We ran r²SCAN on Hg2CdSe3 (Imm2) and found that its calculated density is 7.08 g/cc, its ΔE vs. competing phases is 8 meV per atom, its cohesive energy is 2.02 eV per atom and its Fermi-level density of states is 0.00 per eV per atom.
We ran G₀W₀@r2SCAN on YPS4 (yttrium thiophosphate) (P-1) (gap: G0W0) and found that its computed G0W0 direct quasiparticle gap is 3.69 eV.
We ran r2SCAN+U on In7SnV8O28 (C2) and found that its calculated density is 5.00 g/cc, its ΔE vs. competing phases is 44 meV per atom and its Fermi-level density of states is 0.15 per eV per atom.
When AgMgGaTe3 (Cm) is calculated with r2SCAN+rVV10, the effective static dielectric constant seen by a point charge is 10.2.
When Al8Te12S3 (C2/c) is calculated with r2SCAN+rVV10, the net magnetic moment μ is 0.00 Bohr magnetons per atom.
When Ba2Rh2Pb (Immm) is calculated with r²SCAN, the calculated density is 8.26 g/cc, the ΔE vs. competing phases is 90 meV per atom, the cohesive energy is 3.91 eV per atom and the Fermi-level density of states is 0.86 per eV per atom.
When Hf2S3 (C2/m) is calculated with r²SCAN, the mean atomic volume is 19.8 Å^3/atom.
We ran derived from HSE06, and from the study of doping limits (r2SCAN+rVV10, against HSE06's band edges) on As4Te3Se3 (Cm) and found that its energy span from the hole-doping limit to the electron-doping limit is 0.18 eV.
When Sc2RhGa (Fm-3m) is calculated with r²SCAN, the surface energy for the energetically favored orientation and termination is 1.28 J/m².
When the (101) surface of MnNi4Zn3 (I4/mmm) (slab: large) is calculated with learned potential, on a structure that it relaxed and DFT didn't, the machine-learning force field (MLFF) adsorption energy ΔE_ads of H at a geometry relaxed only with the MLFF is -0.655 eV, the CO adsorption energy from a machine learning potential (structure relaxed with that potential, not DFT) is -1.37 eV and the H adsorption energy minus CO adsorption energy from a machine-learned potential (geometry optimised with that potential, not DFT) is 0.72 eV.
When ordered Mg0.875Zn0.125Ga2SiAs4 (I-42m) is calculated with r2SCANh, the computed band gap in the presence of spin-orbit coupling is 1.64 eV, the calculated density is 4.51 g/cc and the ΔE vs. competing phases is 13 meV per atom.
We ran r²SCAN on the neutral point defect V_O in Bi8Rh8O27 (R3m) and found that its total magnetic moment change ΔM upon vacancy formation is 0.00 μ_B.
When the (001) surface of Ag2CdSiS4 (I-42m) is calculated with r2SCAN+rVV10, the E_surf is 0.47 J/m².
When the point defect Cu_Al in ordered Al2CSe0.5S0.5 (I-4) is calculated with the study of a defect (r2SCAN, along one configuration coordinate), the defect luminescence FWHM at 300 K is 0.30 eV and the Huang-Rhys factor of the defect is 5.1.
We ran r²SCAN on the (122) surface of Rh13Pt3 (Amm2) and found that its E_surf is 2.40 J/m².
We ran r²SCAN on the (151) surface of FeSiB (Cmcm) and found that its E_surf is 0.97 J/m².
We ran r2SCAN+rVV10 on the (111) surface of YbO (Fm-3m) and found that its E_surf is 2.18 J/m².
We ran r2SCAN+rVV10 on Pb3CdSe4 (R-3m) and found that its bulk modulus B_0 is 59 GPa.
We ran r2SCAN+rVV10 on RhHg7As16 (P1) and found that its mean atomic volume is 24.8 Å^3/atom.
When the (210) surface of NbNiSi (Pnma) is calculated with r²SCAN (remark: on (210), with the saddle 0.14 eV below the gas), the dissociative adsorption barrier of gas-phase NH3 (r2SCAN) is 0.00 eV.
When the (201) surface of SrAg2Ga (Pnma) is calculated with r²SCAN, the E_surf is 0.75 J/m².
When CeFe4Al8 (I4/mmm) is calculated with r²SCAN, the mean atomic volume is 14.8 Å^3/atom.
When MgBeTe2 (I-42d) is calculated with the study of doping limits (r2SCAN+rVV10, against HSE06's band edges), the CBM energy minus n-type Fermi-level pinning energy is 0.576 eV and the Fermi-level limit for hole doping, measured upward from the top of the valence band is -0.30 eV.
When the point defect Al_i in Sr2La2O5 (Cmce) is calculated with r2SCAN, against HSE06's band edges, the donor ionisation energy (E_C − E_D) is 1.04 eV, the acceptor CTL w.r.t. VBM is 4.43 eV and the deepest defect level measured from the nearest band edge is 1.17 eV.